Computed values

* Al5BN6 (P-62m): rVV10 computed electronic band gap 2.1 eV
* LiF (I4/mmm, tetragonal), neutral H at an interstitial site, 32-atom simulation cell, +0.5% equibiaxial strain parallel to (001): PBE+D4 total magnetization of the cell 0.906 μ_B, largest on-site spin moment 0.884 μ_B
* NbWMo (P3m1, trigonal), Ti incorporated on the Nb sublattice, site fraction 1/9: PBEsol substitution energy -0.1 eV
* Ge2SiN4 (P21/m), Bi substituting for Ge (site 2 of 2), 1 in 8: PBEsol a-axis length 7.879 Å, b-axis length 3.072 Å, c-axis length 7.980 Å, ⟨d⟩ from the doped site to its 4 NNs 2.125 Å, volume change per atom 4.014 %